At the GGA-PBEsol level, tetragonal MoPt8(110) (space group I4/mmm, #139) (11.8 Å thick film) shows a specific surface energy of 2.00 J m-2.